PFO* → PO* + F* on Rh(111) / rev-vdW-DF2 (remark: not checked against measurements) / reaction energy relative to isolated adsorbed species, without coadsorbate interactions: 0.38 eV
amorphous SiCN:H with a hydrogen content of 39 at.% (simulation cell Si<sub>36</sub>N<sub>22</sub>C<sub>28</sub>H<sub>54</sub>), reaction Si-CH3 + HBr → Si-Br + CH4 of one molecule with one Si-CH3 bond, attack on Si (linked to 1 H, 3 C) with C leaving (linked to 3 H, 1 Si, at 105°/113°/114° to the breaking bond), for one representative linkage of 1.87 Å / rev-vdW-DF2 on r2SCAN+rVV10 geometries (remark: the same calculation in r2SCAN+rVV10 missed its lab check on reaction energies; the glass is a bond-switching model) / ΔE<sub>rxn</sub> (vs. free molecule + empty glass, by-product removed to the gas phase, negative = favourable): -1.18 eV
step Al(C<sub>2</sub>H<sub>5</sub>)(ad) + H(ad) → Al(ad) + C<sub>2</sub>H<sub>6</sub>(ad) on the Al termination of RuAl(100) / optB88-vdW//rev-vdW-DF2 (remark: this method puts whole depositions too far uphill) / reaction energy relative to isolated adsorbed species, without coadsorbate interactions: -0.26 eV
pristine Mo(110), reaction MoO2Cl2 → MoOCl2* + O* at a full inhibitor layer of N,N-dimethylaniline (bound by PhNMe2 → C8H10N* + ½ H2; 2.0 per nm²), cell footprint 1.54 nm² / rev-vdW-DF2//r2SCAN+rVV10 (remark: not checked against measurements) / ΔE, separated reactants → adsorbed products: -2.16 eV
a-SiO<sub>2</sub> with a surface OH coverage of 4.1 per nm², reaction CoCp(CO)2 → Co(C5H5)(CO)* + CO (CoCp(CO)2 = dicarbonyl(cyclopentadienyl)cobalt), cell footprint 1.45 nm² / ωB97M-V//r2SCAN+rVV10 (remark: not checked against measurements; one patch of a glass that a learned potential made; the slab has a lower form) / ΔE, separated reactants → adsorbed products: 0.71 eV / reaction energy including product desorption, relative to the separated reactants: 0.89 eV / desorption energy E<sub>des</sub> of the gas-phase product: 0.18 eV
CH<sub>2</sub>C(C)CCCH* → CH<sub>2</sub>C(C)C* + CHC* on Ru(10-15) / optB88-vdW//rev-vdW-DF2 (remark: not checked against measurements) / reaction energy relative to isolated adsorbed species, without coadsorbate interactions: -0.63 eV
*Si(CH<sub>3</sub>)<sub>2</sub>(OC(CH<sub>3</sub>)(CHC(CH<sub>3</sub>)(O))) → *acac + *Si(CH<sub>3</sub>)<sub>2</sub> step on iridium (111), acac: acetylacetonate / RPBE//rev-vdW-DF2 (remark: not checked against measurements) / reaction energy relative to isolated adsorbed species, without coadsorbate interactions: 0.03 eV
otherwise H-covered Si(001)-2×1, reaction Si2H5* + H* → SiH2* + SiH4(g) (elimination from an adsorbed fragment; the group's SiH3 leaves with the other site's H, and its Si atom bonds to that site) at the two atoms of one dimer (Si-Si2H5 and Si-H), 2.36 nm² cell / HSE06-D3(BJ)//r2SCAN+rVV10 with a ωB97M-V cluster correction (remark: not checked against measurements) / energy change of reaction, final state = separated products: 1.45 eV / reaction energy with products still adsorbed: 1.13 eV / desorption energy E<sub>des</sub> (gaseous product): 0.31 eV
a-HfO<sub>2</sub> with a surface OH coverage of 6.7 per nm², reaction CH3O3S* + H2O → MeSO3H + OH* at a full inhibitor layer of methanesulfonic acid (bound by MeSO3H + OH* → CH3SO3* + H2O; 4.2 per nm²), cell footprint 1.19 nm² / rev-vdW-DF2//r2SCAN+rVV10 (remark: r2SCAN+rVV10 missed its lab check on layers' densities and losses; one patch of a glass that a learned potential made) / reaction energy including product desorption, relative to the separated reactants: 0.66 eV
model native oxide of Cu: Cu<sub>2</sub>O(100), bridging OH coverage 5.6 per nm², reaction OH* + AcOH → OAc* + H2O (AcOH = acetic acid), cell footprint 1.43 nm² / HSE06-D3(BJ)//r2SCAN+rVV10 (remark: not checked against measurements) / ΔE, separated reactants → adsorbed products: -0.39 eV / reaction energy including product desorption, relative to the separated reactants: 0.06 eV / desorption energy E<sub>des</sub> of the gas-phase product: 0.46 eV
loss of one F atom from adsorbed SiF<sub>3</sub>N(CH<sub>3</sub>)<sub>2</sub> to the surface, forming SiF<sub>2</sub>N(CH<sub>3</sub>)<sub>2</sub>* and F*, on Si-terminated NiSi<sub>2</sub>(111) / r2SCAN+rVV10//rev-vdW-DF2 (remark: not checked against measurements) / reaction energy relative to isolated adsorbed species, without coadsorbate interactions: -0.58 eV
CH<sub>3</sub>NH(ads) → CH<sub>3</sub>N(ads) + H(ads) on Al-terminated θ-phase CuAl<sub>2</sub>(001) / rev-vdW-DF2 (remark: not checked against measurements) / reaction energy relative to isolated adsorbed species, without coadsorbate interactions: -0.19 eV